DFT results

We ran r²SCAN on AlCu4La in Cmmm and found that its ΔH_f is -0.28 eV/atom. When Sc3TlO5 in Cmcm is calculated with r²SCAN, the ΔH_f is -3.20 eV/atom. When CeCs2O3 in Cmc21 is calculated with derived from HSE06, and from the study of self-trapping (r2SCAN, with the carrier's self-interaction removed), with any spin-orbit correction, the computed energy gap, corrected for any spin-orbit coupling, minus the depth of the self-trapped hole (STH) state measured from the VBM is 2.68 eV. When Ba2SrTi2O7 in R-3m is calculated with r²SCAN, the ΔH_f is -3.28 eV/atom. When Ba2ScIr2O2 in I4/mmm is calculated with r²SCAN, the net magnetization is 0.00 μ_B/atom. When LaC in I4/mmm is calculated with r2SCAN+rVV10, the highest magnetic moment on any atom is 0.64 μB, the magnetization is 0.27 T, the absolute DOS spin polarization at E_F is 57 % and the energetic preference for ferromagnetism over the lowest-lying alternative ordering is 5.1 meV per magnetic atom. When Pt4Rh3As4P10 in P21/c is calculated with r²SCAN, the volume per atom is 16.1 A^3/atom. When ZnCu4S3 in I-4m2 is calculated with r²SCAN, the density is 5.50 g/cm³, the signed distance to the hull of all other phases (positive above) is 106 meV atom⁻¹ and the cohesive energy E_c is 3.54 eV/atom. We ran r2SCAN+U on Mo3Ga2O12 in Ia-3d and found that its ΔH_f is -1.92 eV/atom. We ran r²SCAN on Cs2K5SbTe2 in I4/mmm and found that its ε_∞ (r2SCAN) is 4.34. We ran r²SCAN on Zr12Si8SeS3 in Pmm2 and found that its density is 5.76 g/cm³, its signed distance to the hull of all other phases (positive above) is 42 meV atom⁻¹, its cohesive energy E_c is 6.08 eV/atom and its N(E_F) is 0.36 per eV per atom. We ran BEEF-vdW, on RPBE's structures on a (105)-oriented AlZn2 surface in I4/mmm (slab: large) (remark: relaxed again to a volume 8% larger than its try's) and found that its BEEF-vdW chlorine adsorption energy E_ads is -1.56 eV, its E_ads of OH (BEEF-vdW) is -1.28 eV and its difference in adsorption energies (Cl minus OH) at the BEEF-vdW level is -0.28 eV. When MnSn2V8WO28 in P-1 is calculated with r²SCAN, the volume per atom is 16.1 A^3/atom. When Ga3Hf6Ge6SiTe2 in Imm2 is calculated with r2SCAN+rVV10, the density is 9.73 g/cm³, the signed distance to the hull of all other phases (positive above) is 26 meV atom⁻¹, the cohesive energy E_c is 5.24 eV/atom and the N(E_F) is 0.29 per eV per atom. We ran r2SCAN+rVV10 on Ga7Se10 in C2 and found that its modulus of rigidity (G) is 23 GPa and its E is 57 GPa. We ran r2SCAN+rVV10 on LaSbSe in P4/nmm and found that its net magnetization is 0.00 μ_B/atom. We ran PBE0 on Pa4Tl11LiF32 in Imm2 and found that its ΔH_f is -3.02 eV/atom. When Zr3C2Cl2 in R-3m is calculated with r²SCAN, the bulk modulus K is 52 GPa. We ran r2SCAN+rVV10 on Zn2La4O in I4/mmm and found that its ΔH_f is -1.04 eV/atom. When Ir4La3 in R-3 is calculated with r²SCAN, the volume per atom is 23.0 A^3/atom. We ran r²SCAN on GaLi2BS4 in Pc and found that its conduction-band effective mass is 1.04 mₑ. We ran a search for other structures (r2SCAN, from learned potentials' guesses) on ZrHfMgLi2N4 in P2/c and found that its energy of the lowest-lying other polymorph found by crystal structure prediction with respect to the given structure is 45 meV atom⁻¹. We ran r²SCAN on TaZrO3F3 in Pnma and found that its volume per atom is 16.1 A^3/atom. When Co3Ru3In2Al4 in P4/mmm is calculated with r²SCAN, the modulus of rigidity (G) is 102 GPa and the E is 257 GPa.